Computed values

compound; symmetry; system; theory; remark; formation enthalpy [eV]
ZnAl2; P-3m1; neutral Zn vacancy, 24-atom cell, Zn-rich; DFT (PBEsol); doubtful; 0.53
Hf₃ZrC₃N; Pmmm, no. 47; neutral point defect Vac_{C} (next to 4 Hf and 2 Zr), 32-atom cell, from the pure elements; DFT (PBE); -; 1.33
Pt₂HgSe₃; P3̄m1, no. 164; neutral point defect Vac_{Pt} (6-fold site), 36-atom cell, from the pure elements; DFT (r2SCAN); doubtful: it includes the strain energy of another functional's geometry; 0.98
ordered AuCl₀.₅Br₀.₅; I4₁md, no. 109; neutral point defect Cl_{Br}, under -2.4% of biaxial strain in the (001) plane, 32-atom cell, from the pure elements; PET-OMat-S (machine-learned potential); -; -0.28
LiInSnO₄; Pmc2₁, no. 26; neutral point defect Vac_{In}, 28-atom cell, from the pure elements; PET-OMat-S (machine-learned potential); -; 8.35
W3GeSi5; Cm; neutral Si vacancy (site 1 of 5), 27-atom cell, from the pure elements; PET-MAD-S 1.6 (machine-learned potential); -; 1.82
InGaAl₂Sb₄; Pmm2, no. 25; neutral point defect Hᵢ, 32-atom cell, from the pure elements; PBE+D3; -; 1.38
RbAuSe; Cmcm, no. 63; neutral point defect Rb_{Au}, under +1.5% of biaxial strain in the (001) plane, 24-atom cell, from the pure elements; DFT (r2SCAN); doubtful: it includes the strain energy of another functional's geometry; -0.18
In₂GaN₃; C2/m, no. 12; neutral point defect Vac_{Ga}, under +2.25% of biaxial strain in the (10-10) plane ({211} on the underlying cubic axes), 24-atom cell, from the pure elements; DFT (PBEsol); doubtful: it includes the strain energy of another functional's geometry; 5.00
TiPN₃; Amm2, no. 38; neutral point defect Vac_{N} (next to 1 P), 30-atom cell, from the pure elements; DFT (LDA); doubtful: it includes the strain energy of another functional's geometry; 2.41
Ga₅AlP₃As₃; Pm, no. 6; neutral point defect Vac_{As} (site 2 of 3), 24-atom cell, from the pure elements; DFT (r2SCAN); doubtful: it includes the strain energy of another functional's geometry; 3.93
ordered Mg₀.₅Zn₀.₅O; Pmc2₁, no. 26; neutral point defect Vac_{O} (site 1 of 2), 32-atom cell, from the pure elements; MACE-MPA-0 (machine-learned potential); -; 5.27